Formula	Method	Remark	Result
single nitrogen atom on a perfect, unsupported hexagonal SiO₂ double layer	RPBE-D3(0) on r2SCAN+rVV10 geometries	r2SCAN+rVV10 missed the one such barrier measured; the atom probably desorbs more easily than it passes; a lower state that displaces an atom of the sheet isn't counted; partly strain, at r2SCAN+rVV10's lattice constant	barrier to pass through the sheet from its deepest site 0.49 eV
single nitrogen atom on a pristine suspended single-layer 1H-WS₂ membrane	RPBE-D3(0) on r2SCAN+rVV10 geometries	r2SCAN+rVV10 missed the one such barrier measured; bonds of the sheet break open; the atom probably desorbs more easily than it passes; a lower state that displaces an atom of the sheet isn't counted; partly strain, at r2SCAN+rVV10's lattice constant	barrier to pass through the sheet from its deepest site 1.34 eV
one Hf atom on free-standing graphene bearing a double vacancy with 4 rim substitutions alternating between N and O	r2SCAN+rVV10	not checked against measurements; leaving the opening costs more	through-plane migration barrier across the sheet from the deepest site 2.88 eV
one Y atom on a free-standing 1H-MoSe₂ sheet with an isolated Mo vacancy	r2SCAN+rVV10	not checked against measurements; leaving the opening costs more	through-plane migration barrier across the sheet from the deepest site 4.06 eV
isolated Hf atom on substrate-free 1H-MoS₂ single layer with a same-side S vacancy pair on nearest-neighbour sites of the upper face	rev-vdW-DF2 on r2SCAN+rVV10 geometries	not checked against measurements; leaving the opening costs more	through-plane migration barrier across the sheet from the deepest site 3.78 eV
one V atom on a free-standing 1H-WSe₂ sheet with an isolated W vacancy	rev-vdW-DF2 on r2SCAN+rVV10 geometries	not checked against measurements; leaving the opening costs more	through-plane migration barrier across the sheet from the deepest site 6.28 eV
one Ir atom on free-standing monolayer h-BN with a 21.8° tilt boundary of pentagons and heptagons, with N-N bonds	rev-vdW-DF2 on r2SCAN+rVV10 geometries	not checked against measurements; the highest hop lies on one face, not in the crossing	through-plane migration barrier across the sheet from the deepest site 1.97 eV
isolated Ni atom on a suspended pristine InSe monolayer	HSE06+rVV10 on r2SCAN+rVV10 geometries	not checked against measurements	through-plane migration barrier across the sheet from the deepest site 1.37 eV
one Rh atom on free-standing graphene with a divacancy whose 4 rim atoms are replaced by N and O in turn	RPBE on r2SCAN+rVV10 geometries	not checked against measurements; leaving the opening costs more	through-plane migration barrier across the sheet from the deepest site 1.32 eV
single Al atom on freestanding InSe monolayer with one Se vacancy in the top Se layer	RPBE on r2SCAN+rVV10 geometries	not checked against measurements; a lower state that displaces an atom of the sheet isn't counted	through-plane migration barrier across the sheet from the deepest site 1.05 eV
one Nb atom on free-standing monolayer 1H-MoS2 with two neighbouring empty S columns	HSE06+rVV10 on r2SCAN+rVV10 geometries	not checked against measurements; leaving the opening costs more; a lower state that displaces an atom of the sheet isn't counted	through-plane migration barrier across the sheet from the deepest site 2.08 eV
Ta (single atom) / free-standing pristine 1L 1H-MoSe₂	RPBE on r2SCAN+rVV10 geometries	not checked against measurements; the top is a crossing of two electronic states; the highest hop lies on one face, not in the crossing; a lower state that displaces an atom of the sheet isn't counted	through-plane migration barrier across the sheet from the deepest site 1.61 eV
Nb adatom on free-standing graphene with a divacancy having 4 edge C atoms substituted by O	rev-vdW-DF2 on r2SCAN+rVV10 geometries	not checked against measurements; leaving the opening costs more; a lower state that displaces an atom of the sheet isn't counted	through-plane migration barrier across the sheet from the deepest site 1.28 eV
Ta single atom + V_S(top) + V_S(bottom), nearest pair, in free-standing 1T-TiS₂ monolayer	r2SCAN+rVV10	not checked against measurements; the empty opening is metastable; assumes that the spin changes freely; a lower state that displaces an atom of the sheet isn't counted	through-plane migration barrier across the sheet from the deepest site 1.79 eV
single Ti atom on freestanding pristine monolayer 1T-PtSe₂	RPBE on r2SCAN+rVV10 geometries	not checked against measurements; may not be converged	through-plane migration barrier across the sheet from the deepest site 1.79 eV
one Au atom on free-standing monolayer 1H-MoTe2 with one Mo vacancy	RPBE on r2SCAN+rVV10 geometries	not checked against measurements; leaving the opening costs more	through-plane migration barrier across the sheet from the deepest site 1.62 eV
one Ir atom on suspended graphene with a H-saturated double vacancy, each of its 4 edge atoms bearing one H	r2SCAN+rVV10	not checked against measurements; leaving the opening costs more; a lower state that displaces an atom of the sheet isn't counted	through-plane migration barrier across the sheet from the deepest site 1.84 eV
Pd adatom on freestanding 1T-PtSe₂ (monolayer) with an isolated Pt vacancy	r2SCAN+rVV10	not checked against measurements; may not be converged; a much deeper state that heals the lattice may be missing; the highest hop lies on one face, not in the crossing	through-plane migration barrier across the sheet from the deepest site 2.34 eV
W adatom on a free-standing 1T-PtSe₂ monolayer containing a single top-layer Se vacancy	RPBE on r2SCAN+rVV10 geometries	not checked against measurements; may not be converged; assumes that the spin changes freely; a lower state that displaces an atom of the sheet isn't counted	through-plane migration barrier across the sheet from the deepest site 2.72 eV
one Pd atom on free-standing monolayer 1H-MoS2 with a 21.8° tilt boundary of pentagons and heptagons, with S-S bonds	RPBE on r2SCAN+rVV10 geometries	not checked against measurements; assumes that the spin changes freely; leaving the opening costs more	through-plane migration barrier across the sheet from the deepest site 1.03 eV
one V atom on free-standing pristine monolayer InSe	RPBE on r2SCAN+rVV10 geometries	not checked against measurements; the highest hop lies on one face, not in the crossing	through-plane migration barrier across the sheet from the deepest site 1.28 eV
one Co atom on free-standing pristine monolayer GaSe	rev-vdW-DF2 on r2SCAN+rVV10 geometries	not checked against measurements	through-plane migration barrier across the sheet from the deepest site 1.51 eV
one Mg atom on free-standing monolayer GaSe with one Se vacancy in the upper face	rev-vdW-DF2 on r2SCAN+rVV10 geometries	not checked against measurements; leaving the opening costs more	through-plane migration barrier across the sheet from the deepest site 1.54 eV
one Ti atom on free-standing pristine monolayer 1T-PtS2	rev-vdW-DF2 on r2SCAN+rVV10 geometries	not checked against measurements; may not be converged	through-plane migration barrier across the sheet from the deepest site 2.29 eV